Computed values

A Cd substitutional on Si in α-quartz SiO2 (net spin moment: 0 μB for charge 0, 1 μB for charge -1) was studied in HISS (remark: it has rearranged away from the named sites; a lower electronic state was found; one vibration describes it poorly; such values missed their lab check), where its Huang Rhys factor (charge 0, from the geometry of charge -1) equals 72, its effective phonon energy (charge 0, along the 0/-1 configuration coordinate) equals 50 meV, its Huang Rhys factor (charge -1, from the geometry of charge 0) equals 210 and its effective phonon energy (charge -1, along the 0/-1 configuration coordinate) equals 24 meV.